DFT results

Within DFT (r2SCAN), MgTe2O5 [Pbcn] is found to have a static εr of 15. In the lab, it shows a static permittivity of 10.5 (ceramic, at 5.3 GHz).

Within revPBE, CaF2 (calcium fluoride) [Fm-3m, #225] is found to have a static εr of 10. Experimentally, CaF2 (Fm-3m) has a static permittivity of 6.61 (fluorite, at radio frequency).